Calculated properties

orthorhombic silver(I) sulfide (Ag$_{2}$S) (space group Cmcm), Pt$_\text{Ag}$ (6-fold site), substituted fraction x = 1/16 by HSE06 hybrid DFT → calculated widest gap near the Fermi level 1.527 eV, calculated gap between filled and empty levels 0.000 eV; vs lab value: undoped Ag2S (P21/c): band gap 0.92 eV
monoclinic Zr$_{7}$CN$_{6}$ (space group C2/m), v$_\text{N}^{0}$ (site 1 of 3), 42-atom cell, chemical potentials of the pure elements by DFT (PBEsol) → defect formation energy 3.34 eV
monoclinic TiSi$_{7}$C$_{8}$ (space group Cm), Ti$_\text{i}^{0}$, supercell size: 64 atoms by HSE06 hybrid DFT → calculated widest gap near the Fermi level 1.743 eV, calculated gap between filled and empty levels 0.640 eV
Fe3GeTe2 (space group P63/mmc), neutral Te interstitial, 36-atom cell by PBEsol+DMFT → largest lasting moment of a d shell in the paramagnet 2.203 μB, largest instantaneous moment of a d shell 2.528 μB
hexagonal chromium disilicide, (0001) face, slab thickness = 8.4 Å by r2SCAN meta-GGA → surface energy 2.00 J/m2
orthorhombic MnSbSe$_{2}$Br (space group Pnma), (0 0 1) face, slab thickness = 12.7 Å by r2SCAN meta-GGA (remark: not the ground state) → ionization energy 4.89 eV
cubic ZrAu$_{2}$Ga (space group Fm$\bar{3}$m), (1 1 0) face, slab thickness = 7.0 Å by DFT (PBEsol) (remark: doubtful) → density of states within about 0.2 eV of the Fermi level 0.710 states/eV per atom
monoclinic Ca$_{2}$WO$_{5}$ (space group C2), Ag$_\text{Ca}$, substituted fraction x = 1/8 by HSE06 hybrid DFT → calculated widest gap near the Fermi level 2.538 eV, calculated gap between filled and empty levels 2.201 eV, net spin moment of the cell 1 μB, largest spin moment on one atom 0.455 μB